We ran DFT (PBEsol) on Ag3CuCl4 (No. 121) (+2.4% isotropic strain within the (100) plane) and found that its calculated bandgap is 0.40 eV. When Sc5Nb2O12 (C2/m) (on the lattice of La5Nb2O12) is calculated with DFT (PBEsol), the minimum optical phonon frequency ω_min at the Γ point (imaginary modes negative) is -95.80 cm⁻¹.